DFT results

Task: estimate the LDA result for P21/c HfO₂ with 12.5% of the cations replaced by B, charge-balanced by O vacancies at 3.12% site concentration (no applied stress, one SQS realization with cell contents Hf₂₈B₄O₆₂).
Answer: direction-averaged clamped-strain static permittivity 15.4, ε_min^S (static, smallest principal value) 13.5, intermediate principal static dielectric constant (strain-clamped) 15.8 and largest principal low-frequency dielectric constant, clamped (fixed strain) 16.9

Q: What does LDA give for anatase TiO2 with 1 In for Ti and 1 V for Ti in 8 formula units (lowest arrangement found, stress-free, space group Cmm2, the ideal anatase cell's axes a ≤ b, single domain at 0 K and fixed strain) (remark: the same calculation in r2SCAN+rVV10 missed its lab check; the cell is polar, so this may be a frozen ferroelectric's response)?
A: The average static dielectric constant is 43.2, the static k-value in the a direction is 70.0, the static dielectric tensor component ε_bb is 40.1 and the c-axis static dielectric constant is 19.6.

Q: What does LDA give for Sr-doped tetragonal (P42/nmc) ZrO₂ with Sr on 3.12% of cation sites and compensating vacancies on 1.56% of O sites (ε_xx = ε_yy = 0% referred to the polar phase's (111) plane, this phase's own lowest-energy orientation, one SQS realization, Zr₃₁SrO₆₃) (remark: the same calculation in r2SCAN+rVV10 missed its lab check)?
A: The direction-averaged clamped-strain static permittivity is 42.4, the clamped out-of-plane static dielectric constant, with the fourfold axis tilted about 55° from the normal is 43.0, the ε_min^S (static, smallest principal value) is 23.3, the intermediate principal static dielectric constant (strain-clamped) is 47.9 and the largest principal low-frequency dielectric constant, clamped (fixed strain) is 55.9.

Task: estimate the GGA-PBEsol result for Ti-doped m-Hf₀.₅Zr₀.₅O₂ (P21/c), 6.25 cat% Ti (ε_xx = ε_yy = +3% referred to the polar phase's (001) plane, this phase's own lowest-energy orientation, one SQS realization, Hf₁₅Zr₁₅Ti₂O₆₄) (remark: not checked against measurements).
Answer: direction-averaged clamped-strain static permittivity 20.9, strain-clamped static permittivity along the film normal, with both the long axis and the twofold axis in the plane of the film 23.7, tr(ε_∞)/3 5.23, ε_min^S (static, smallest principal value) 17.3, intermediate principal static dielectric constant (strain-clamped) 21.6 and largest principal low-frequency dielectric constant, clamped (fixed strain) 23.9

Task: estimate the r²SCAN result for monoclinic (P21/c) ZrO2 with Er on 6.25% of the cation sites and compensating vacancies on 1.56% of the O sites (stress-free, one quasi-random Zr30Er2O63 cell).
Answer: direction-averaged clamped-strain static permittivity 19.7, ε_min^S (static, smallest principal value) 16.7, intermediate principal static dielectric constant (strain-clamped) 20.3 and largest principal low-frequency dielectric constant, clamped (fixed strain) 22.0

Q: What does LDA give for the anatase phase of TiO₂ ((001) film strained 50% of the way to the lattice of CaRuO3, space group I41/amd, the ideal anatase cell's axes a ≤ b, single domain at 0 K and fixed strain) (remark: the same calculation in r2SCAN+rVV10 missed its lab check)?
A: The average static dielectric constant is 47.8, the out-of-plane ε(0) is 27.4, the static k-value in the a direction is 58.0, the static dielectric tensor component ε_bb is 58.0 and the c-axis static dielectric constant is 27.4.

Task: estimate the r2SCAN+rVV10 with PBEsol's Born charges and ε∞ result for perovskite-structured CaTiO₃ ((111) film at +2% biaxial strain, space group Pc, pseudocubic axes a ≤ b ≤ c, single domain at 0 K and fixed strain) (remark: this method missed its lab check; the cell is polar, so this may be a frozen ferroelectric's response; r2SCAN+rVV10 overestimates undoped CaTiO3's permittivity).
Answer: average static dielectric constant 205, out-of-plane ε(0) 202, static k-value in the a direction 257, static dielectric tensor component ε_bb 257 and c-axis static dielectric constant 100

Q: What does LDA give for monoclinic (P21/c) Hf0.5Zr0.5O2 with Sn on 6.25% of the cation sites (clamped to the polar phase's (111) plane at 0% biaxial strain, in its own lowest orientation, one quasi-random Hf15Zr15Sn2O64 cell) (remark: not checked against measurements; the monoclinic phase is strongly distorted)?
A: The direction-averaged clamped-strain static permittivity is 23.4, the clamped out-of-plane static permittivity, long axis ≈55° and twofold axis ≈55° from the film normal, normal within its acute angle is 20.8, the tr(ε_∞)/3 is 5.10, the ε_min^S (static, smallest principal value) is 16.0, the intermediate principal static dielectric constant (strain-clamped) is 22.3 and the largest principal low-frequency dielectric constant, clamped (fixed strain) is 32.1.

Q: What does GGA-PBEsol give for ZrO₂ (polar orthorhombic, No. 29) doped with Lu and Ta on 3.12% and 3.12% of the cation sites respectively (no applied stress, one SQS realization with cell contents Zr₃₀LuTaO₆₄)?
A: The direction-averaged clamped-strain static permittivity is 26.4, the ε_aa(0) at fixed strain, a being the long axis is 22.8, the static relative permittivity ε_r along the b axis at constant strain is 29.0 and the low-frequency dielectric constant along [001], the polar axis, at constant strain is 27.3.

Q: What does r²SCAN give for monoclinic ZrO₂ (P21/c) (lattice-matched to the polar phase's (001) plane under +1% biaxial strain, in its own preferred orientation by energy) (remark: not checked against measurements)?
A: The direction-averaged clamped-strain static permittivity is 21.1, the static permittivity normal to the film at fixed strain, with its long axis along the film's normal and its twofold axis in the film's plane is 17.3, the tr(ε_∞)/3 is 4.89, the ε_min^S (static, smallest principal value) is 17.0, the intermediate principal static dielectric constant (strain-clamped) is 22.9 and the largest principal low-frequency dielectric constant, clamped (fixed strain) is 23.3.

Q: What does LDA give for polar orthorhombic ZrO₂ with Sn substituting for 18.8% of the cations (no applied stress, one SQS realization with cell contents Zr₂₆Sn₆O₆₄)?
A: The direction-averaged clamped-strain static permittivity is 24.6, the ε_aa(0) at fixed strain, a being the long axis is 20.1, the static relative permittivity ε_r along the b axis at constant strain is 25.8 and the low-frequency dielectric constant along [001], the polar axis, at constant strain is 27.8.

Task: estimate the HSE result for P42/nmc-phase ZrO₂ with 12.5% Gd and 6.25% Ge cation substitution, compensated by vacancies on 3.12% of the O sites (no applied stress, one SQS realization with cell contents Zr₂₆Gd₄Ge₂O₆₂) (remark: the same calculation in r2SCAN+rVV10 missed its lab check; the tetragonal cell is distorted, and is tetragonal only on average).
Answer: direction-averaged clamped-strain static permittivity 32.2, ε_min^S (static, smallest principal value) 27.4, intermediate principal static dielectric constant (strain-clamped) 30.1 and largest principal low-frequency dielectric constant, clamped (fixed strain) 39.0

Q: What does LDA give for In-doped tetragonal (P42/nmc) ZrO₂ with In on 6.25% of cation sites and compensating vacancies on 1.56% of O sites (ε_xx = ε_yy = 0% referred to the polar phase's (111) plane, this phase's own lowest-energy orientation, one SQS realization, Zr₃₀In₂O₆₃) (remark: the same calculation in r2SCAN+rVV10 missed its lab check)?
A: The direction-averaged clamped-strain static permittivity is 40.4, the clamped out-of-plane static dielectric constant, with the fourfold axis tilted about 55° from the normal is 39.2, the ε_min^S (static, smallest principal value) is 20.9, the intermediate principal static dielectric constant (strain-clamped) is 49.2 and the largest principal low-frequency dielectric constant, clamped (fixed strain) is 51.2.

Task: estimate the r²SCAN result for polar Pca2₁ ZrO₂ containing Ca on 3.12% of cation sites together with compensating O-site vacancies on 1.56% of O sites ((111) epitaxial film, +3% biaxial strain, alloy modeled by one Zr₃₁CaO₆₃ SQS) (remark: not checked against measurements; the polar phase is strongly distorted).
Answer: direction-averaged clamped-strain static permittivity 33.9, κ along the surface normal of the film (static, fixed strain) 34.7, tr(ε_∞)/3 4.93, ε_aa(0) at fixed strain, a being the long axis 22.7, static relative permittivity ε_r along the b axis at constant strain 35.1 and low-frequency dielectric constant along [001], the polar axis, at constant strain 44.0

Q: What does r2SCAN+rVV10 give for tetragonal (P42/nmc) Hf0.5Zr0.5O2 with Y on 12.5% of the cation sites, Ti on 6.25% of the cation sites and compensating vacancies on 3.12% of the O sites (stress-free, one quasi-random Hf13Zr13Y4Ti2O62 cell) (remark: this method missed its lab check; the tetragonal cell is distorted, and is tetragonal only on average)?
A: The direction-averaged clamped-strain static permittivity is 34.1, the ε_min^S (static, smallest principal value) is 21.6, the intermediate principal static dielectric constant (strain-clamped) is 37.0 and the largest principal low-frequency dielectric constant, clamped (fixed strain) is 43.8.

Q: What does r²SCAN give for Ce-doped m-ZrO₂ (P21/c), 6.25 cat% Ce (ε_xx = ε_yy = +3% referred to the polar phase's (111) plane, this phase's own lowest-energy orientation, one SQS realization, Zr₃₀Ce₂O₆₄) (remark: not checked against measurements)?
A: The direction-averaged clamped-strain static permittivity is 23.0, the ε_⊥ at constant strain (long axis ≈55°, twofold axis ≈55° to the film normal, normal within the obtuse monoclinic angle) is 23.2, the tr(ε_∞)/3 is 5.11, the ε_min^S (static, smallest principal value) is 19.0, the intermediate principal static dielectric constant (strain-clamped) is 24.0 and the largest principal low-frequency dielectric constant, clamped (fixed strain) is 26.0.